DFT results

gaseous Ga(acac)2, name: bis(acetylacetonato)gallium by ωB97X-D3(BJ) → shortest distance from the central gallium atom to a ligand oxygen atom 1.798 Å, longest center-to-ligand Ga–O distance 1.890 Å, smallest ∠(O–Ga–O) 96 deg, ∠(O–Ga–O)_max 113 deg
gaseous Ga(O2CH)3⁻, doublet, rearranged, anion of: tris(formato)gallium by ωB97X-D3(BJ) → shortest Ga–O distance 1.929 Å